DFT results

| formula | symmetry | case | theory | remark | result |
|---|---|---|---|---|---|
| RuCo2Ni | R3m | (11-20) facet, slab thickness = 6.3 Å | r2SCAN meta-GGA | doubtful | surface energy σ 2.42 J m-2 |
| Y2FePt3Si4 | C222 | Lu substituting for Y, 1 in 6 | r2SCAN+SOC | doubtful: it includes the strain energy of another functional's geometry | substitution energy E_sub 0.35 eV |
| Ca2In3 | Fdd2 | - | DFT (PBEsol) | - | DOS near E_F (about ±0.4 eV) 0.490 states/eV per atom |
| Cu4Tl3InTe8 | C2 | - | DFT (PBEsol) | - | ρ 6.839 g/cm³; average nearest-neighbor distance ⟨d_NN⟩ 2.627 Å; cell parameter a 8.811 Å; cell parameter along the b axis 12.51 Å; cell length c 8.822 Å; β (conventional cell) 90.01 degrees |